Computed values

With r2SCAN-D4, we obtain for Zn2(acetylenedicarboxylate)(fumarate)(dabco) a magnitude of the CF4 adsorption energy of 23.2 kJ/mol, a magnitude of the NF3 adsorption energy of 20.5 kJ/mol, a LCD of 6.65 angstrom and a diameter of the largest sphere that can pass through the pores of 5.4 angstrom.